Simulation summary

HfMo7 (C2/m), (11-1) surface
functional: r2SCAN meta-GGA
work function: 4.0 eV

TiNb2S6 (P63/mcm)
functional: vdW-DF3-opt2
volume per atom: 19 Å³ per atom

Sc2NbSi2 (P4/mbm)
functional: r2SCAN meta-GGA
D_calc: 4.38 g/cc
decomposition energy (negative if stable): 105 meV per atom
cohesion energy: 5.48 eV/atom
electronic density of states at the Fermi level N(EF): 0.35 per eV per atom

V6Cd3C4 (P-31m), (0001) facet
functional: r2SCAN meta-GGA
γ_surf: 0.5 J m⁻²

SrY2Sc7As2S8 (C2/m)
functional: r2SCAN meta-GGA
net magnetization: 0.0 μB per atom

ordered Ga0.375Al0.625N (I-43m)
functional: r2SCAN meta-GGA
computed band-gap energy: 3.7 eV

Sr3Ca3RhPd2 (Pnma)
functional: r2SCAN meta-GGA
net magnetization: 0.0 μB per atom

NH4Cu2Mg2Br7 (Pc)
functional: HSE06 hybrid DFT
computed minimum direct band gap: 3.55 eV

ScAl7O12 (R3c), (0001) surface
functional: r2SCAN meta-GGA
γ_surf: 1.7 J m⁻²

Na3Cu(NO3)4 (R-3)
functional: r²SCAN+U+rVV10
G-modulus: 16 GPa
Young's modulus E: 44 GPa

Th3Pt4 (R-3)
functional: r2SCAN meta-GGA
E_f: -1.3 eV/atom

Ba2SnS4 (P21/c), (100) facet
functional: r²SCAN+rVV10
γ_surf: 0.6 J m⁻²